DFT results

Task: estimate the DFT-r2SCAN result for F15 Hf3 Nd1 (R3m).
Answer: mass per unit volume 6.05 g/cc and energy above the convex hull of competing phases 16 meV per atom

Q: What does DFT-r2SCAN give for a Cd1 Cu2 S4 Si1(0 1 0) slab (Pmc2_1)?
A: The surface energy γ is 0.5 J m-2.

Q: What does Boltzmann equation in PET-MAD, on a structure that the potential relaxed and DFT didn't give for Ir1 P1 Te1 (P2_13) (temperature: 300)?
A: The Tr(κ_L)/3 at 300 K (BTE, ML interatomic potential) is 37.29 W/m-K, the κ_ph at 300 K along the most thermally conductive direction, from the BTE using a machine learning potential (MLP) is 37.29 W/m-K, the lowest directional lattice thermal conductivity at 300 K from the Boltzmann transport equation with a machine-learning interatomic potential is 37.29 W/m-K, the max-to-min anisotropy ratio of the phonon thermal conductivity at 300 K from BTE calculations with a machine-learned force field is 1.00, the average lattice thermal conductivity without isotope scattering at 300 K from the Boltzmann transport equation with a machine-learned interatomic potential is 39.90 W/m-K and the MLIP-BTE average phonon linewidth normalized by frequency at 300 K is 0.20 %.

Task: estimate the r2SCAN with spin-orbit coupling result for C40 NbGe2.
Answer: average band spin splitting at the Fermi energy calculated with r2SCAN 33 meV

Q: What does Eliashberg theory (on r2SCAN's linear response, with PBEsol's spin-orbit correction) give for AlB2-type TaB2 (P6/mmm) (spin-orbit: if heavy)?
A: The superconducting critical temperature T_c from the isotropic Eliashberg equations is 15.0 K, the superconducting transition temperature from anisotropic Eliashberg theory in r2SCAN, including any correction for spin-orbit coupling is 15.6 K, the λ_ep is 1.14, the logarithmic moment ω_log of the Eliashberg spectral function at the r2SCAN level, after any spin-orbit correction is 19.0 meV, the Sommerfeld constant from r2SCAN with any spin-orbit coupling correction included is 4.65 mJ/(mol K²) and the London magnetic penetration depth of the defect-free crystal (r2SCAN plus any SOC correction) is 32 nm.

Task: estimate the DFT-r2SCAN result for an Al3 Ru1(1 1 1) slab (I4/mmm).
Answer: work function φ 4.3 eV

Task: estimate the AMSET without the carriers' screening of phonons (r2SCAN's bands fitted to HSE06's, with spin-orbit coupling) result for Ag1 Se1 (Pa-3) (temperature: 300, bands: hse06, carriers: holes, doping: 19).
Answer: Seebeck coefficient calculated with AMSET at 300 K and a hole concentration of 10¹⁹ cm⁻³ 549 μV/K, AMSET-calculated p-type power factor maximized over carrier concentration at 300 K 17.0 μW/(cm K²), p-type PF_max (AMSET, best axis, 300 K) 17.0 μW/(cm K²), AMSET peak σS² along the most favorable axis divided by σS² along the least favorable axis at equal p-type doping and 300 K 1.0 and peak p-type ZT at 300 K with an assumed lattice thermal conductivity 0.44

Task: estimate the Boltzmann equation in r2SCAN, with Sc's mass set to 115 result for K1 O4 Sc1 Zn2 (R-3m) (temperature: 300, mass of: Sc, mass: 115.0).
Answer: κ_l,avg (300 K, BTE, r2SCAN, mass of one element modified) 12.92 W/m-K, maximum directional κ_L at 300 K from the r2SCAN phonon Boltzmann transport equation with one element's mass modified 15.51 W/m-K, lattice thermal conductivity along the least conductive direction at 300 K (BTE, r2SCAN, one element's atomic mass modified) 7.75 W/m-K, lattice thermal conductivity anisotropy κ_max/κ_min at 300 K with one element's mass changed (BTE, r2SCAN) 2.00, r2SCAN BTE isotope-pure κ_ph at T = 300 K, averaged over directions, with one element assigned a different mass 13.36 W/m-K and r²SCAN BTE mode-averaged phonon linewidth normalized by frequency at 300 K with mass substitution on one element 1.92 %

Q: What does anisotropic Eliashberg theory in r2SCAN give for Ca1 In1 Si1 (P3m1) (spin-orbit: if heavy)?
A: The superconducting transition temperature from anisotropic Eliashberg theory in r2SCAN, including any correction for spin-orbit coupling is 5.5 K.

Q: What does an index that was given by hand give for Mo1 Si6 Ta2 (C222) (gap: HSE06, wavelength: 365, period: 100, width: 30, height: 150) (remark: with an index that was given by hand)?
A: The wire-grid polarizer transmittance at 365 nm is 58 %, the index of refraction of the film at 365 nm is 4.02 and the k_film(365 nm) is 2.46.

Task: estimate the perturbation theory (r2SCAN) result for Ca3Bi2Te6 (R-3m).
Answer: ε_∞ used in AMSET 10.9

Q: What does r2SCAN+D4 give for a B1 C2 F13 O1 Se1(1 -1 1) slab (P1)?
A: The surface energy γ is 0.1 J m-2.

Q: What does r2SCAN+rVV10 give for an As4 Ca1 Gd2 Th1(1 1 1) slab (P2/m)?
A: The work function φ is 4.1 eV.

Task: estimate the r2SCAN+U result for Cr12 Cs7 Ni8 O48 Tl1 (R3).
Answer: atomic volume 15 Å3/atom

Q: What does DFT-r2SCAN give for Hf1 Mo6 S8 (P-1)?
A: The atomic volume is 19 Å3/atom.

Q: What does r2SCAN+rVV10 give for ordered Mg0.75Hg0.25Te (I-42m)?
A: The formation enthalpy is -0.8 eV/atom.

Task: estimate the the Bethe-Salpeter equation for an X-ray absorption spectrum (on r2SCAN's bands) result for F3 N1 O1 (R3m).
Answer: BSE-calculated cross-section σ at the first peak of the fluorine K-edge NEXAFS spectrum 4.48 Mb

Q: What does DFT-r2SCAN give for Mo1 Nb3 (Fm-3m) (spin-orbit: if heavy)?
A: The r2SCAN resistivity of a square wire of width 8 nm at 300 K, including any spin-orbit correction is 18.6 μΩ·cm.

Task: estimate the r2SCAN+rVV10 result for Al1 C2 N1 Si2 (P3m1) (temperature: 300, grain: 20).
Answer: phonon thermal conductivity κ_ph in the direction where it is highest, from the Boltzmann equation with r2SCAN at 300 K 291.24 W/m-K, isotopically pure average lattice thermal conductivity at 300 K (r2SCAN, BTE) 281.33 W/m-K, four-phonon scattering fraction for heat-carrying modes at 300 K from the Boltzmann transport equation with r2SCAN 1.3 %, phonon mean free path at 50% cumulative lattice thermal conductivity at 300 K (BTE, r2SCAN) 251.5 nm, phononic thermal conductivity κ_ph parallel to the crystallographic a axis at 300 K from the BTE at the r2SCAN level 291.24 W/m-K and lattice thermal conductivity along the b axis at 300 K (BTE, r2SCAN) 291.24 W/m-K

Q: What does DFT-r2SCAN give for Ba16 Ga7 In1 Nb8 O48 (Fm-3m)?
A: The shear modulus of elasticity is 91 GPa and the modulus of elasticity is 232 GPa.

Task: estimate the Boltzmann transport with scattering in proportion to the density of states (r2SCAN's bands fitted to HSE06's, with spin-orbit coupling) result for Cu1 O1 Tl1 (I4_1/a) (temperature: 900, bands: hse06, doping: 19).
Answer: Seebeck coefficient α at 900 K for 10¹⁹ cm⁻³ electron doping with relaxation time τ ∝ 1/DOS -259 μV/K and Seebeck coefficient at 900 K and a hole concentration of 10¹⁹ cm⁻³ (scattering rate proportional to the DOS) 497 μV/K

Task: estimate the DFT-r2SCAN result for Cr2 F1 O4 (C2/c) (gap: HSE06, wavelength: 193, thickness: 500).
Answer: computed E_P at the smallest direct gap 0.00 eV

Task: estimate the r2SCAN+rVV10 result for I1 In1 Pb1 Se1 (P2_1/m).
Answer: magnetic moment per atom 0.0 μB/atom

Q: What does DFT-r2SCAN give for Ge2 Ir1 O6 (P4_2/mnm) (temperature: 300) (remark: without scattering by spins)?
A: The phonon thermal conductivity κ_ph in the direction where it is highest, from the Boltzmann equation with r2SCAN at 300 K is 38.58 W/m-K, the isotopically pure average lattice thermal conductivity at 300 K (r2SCAN, BTE) is 33.66 W/m-K, the phononic thermal conductivity κ_ph parallel to the crystallographic a axis at 300 K from the BTE at the r2SCAN level is 30.03 W/m-K, the lattice thermal conductivity along the b axis at 300 K (BTE, r2SCAN) is 30.03 W/m-K and the κ_L along c at 300 K (r2SCAN-BTE) is 38.58 W/m-K.